Simulation summary

| crystal | symmetry | system | functional | remark | result |
|---|---|---|---|---|---|
| B2 PdCu | Pm-3m | Ge substituting for Pd, 1 in 16 | HSE06 hybrid DFT | doubtful | electronic DOS in a window of about ±0.4 eV centered on the Fermi energy 0.225 states/eV per atom |
| tetragonal Mg-Pt-Al compound MgPt$_2$Al | P4/mmm | point defect v$_\text{Al}^{0}$, 32-atom cell | DFT (PBEsol) | - | electronic DOS in a window of about ±0.4 eV centered on the Fermi energy 0.220 states/eV per atom |
| monoclinic Sc$_4$GeBiTe$_2$ | P2/m | - | HSE06 hybrid DFT | - | formation energy per atom -1.1 eV/atom |
| trigonal Au-In-Sn compound Au$_2$In$_6$Sn (10$\bar{1}$0) | P$\bar{3}$m1 | 4.0 Å film | r2SCAN meta-GGA | - | mean nearest-neighbour (NN) spacing 2.779 Å; vertical distance between the film's topmost and bottommost nuclei 3.633 Å; shortest interatomic contact 2.716 Å |